- C33H34BLiN2O6 (P1, #1): r2SCAN+rVV10 crystal density 1.35 g/cm³
- platinum aluminum germanide (Pt6AlGe) (I-42m, #121): r²SCAN crystal density 17.6 g/cm³